PET-OMAD-S (machine-learned potential) gives SiGeC4As8 (P-43m) a ΔEf of 1.75 eV/atom.

optB88-vdW predicts that AgAuSe (Cmcm, no. 63) (on the lattice of AgAuS) (remark: doubtful: it relaxed to a cell whose proportions differ from the given one's by over 8%; without LO-TO splitting) has a highest Γ-point phonon frequency of 224 cm-1.